Computed values

Bi3SbTe6 in R-3m, Bi 4f core level, reference: bismuth, in space group 166 by DFT-r2SCAN → core-electron binding energy (CEBE) measured from the VB top 157.62 eV, ΔBE 0.62 eV, ΔBE (initial-state contribution) 0.53 eV, screening contribution to the core-level shift 0.09 eV
Ge4Se3S in P-1, conduction electrons by HSE06 + spin-orbit coupling → thermoelectric power at 600 K and a carrier density of 1e+18 cm⁻³ -640 μV K⁻¹, thermoelectric power at 600 K and a carrier density of 1e+19 cm⁻³ -443 μV K⁻¹, thermoelectric power at 600 K and a carrier density of 1e+20 cm⁻³ -250 μV K⁻¹, thermoelectric power at 600 K and a carrier density of 1e+21 cm⁻³ -82 μV K⁻¹